Simulation summary

Calculations on CuAlP2S6 (R3) with r2SCAN meta-GGA yield a compression modulus of 28 GPa.

Calculations on ordered In0.75Al0.25Sb (P-43m) with r2SCAN+rVV10 yield a compression modulus of 49 GPa.

Calculations on PbMg7Sb8F40 (P1) with r2SCAN meta-GGA yield a compression modulus of 44 GPa.

Calculations on Dy2HfO5 (P-1) with r2SCAN meta-GGA yield a compression modulus of 170 GPa.

Calculations on Li2ZrN2 (P-3m1) with DFT-LDA yield a compression modulus of 153 GPa.

With r2SCAN+rVV10, we obtain for Cd4BeS5 (I-4) a compression modulus of 69 GPa.

With r2SCAN+rVV10, we obtain for Zn2SnSiAs4 (I-4) a compression modulus of 71 GPa.

Calculations on BaVTeO6 (P-31c) with r2SCAN meta-GGA yield a compression modulus of 98 GPa.

With r2SCAN+U, we obtain for GdNi(SO4)(OH)3 (Pnma) a compression modulus of 81 GPa.

With r2SCAN meta-GGA, we obtain for Sc3Se (Pnma) a compression modulus of 67 GPa.

With r2SCAN meta-GGA, we obtain for MnIr3 (P63/mmc) a compression modulus of 281 GPa.

With r2SCAN meta-GGA, we obtain for orthorhombic NaTaO3 (Pnma) a compression modulus of 134 GPa.